First-principles data

rhombohedral tungsten disulfide, vanadium atom occupying a W lattice site, V doping level: 14.3% by PBE+D3(BJ) -> calculated largest E_g near the Fermi energy 0.789 eV, calculated HOMO-LUMO energy gap ΔE_HL 0.000 eV; vs expt.: undoped WS2 (3R, R3m): optical gap = 2.07 eV
Mg3Zn2O5 (space group R-3m), neutral Zn vacancy, 40-atom cell by PBEsol -> calculated largest E_g near the Fermi energy 2.627 eV, calculated HOMO-LUMO energy gap ΔE_HL 0.000 eV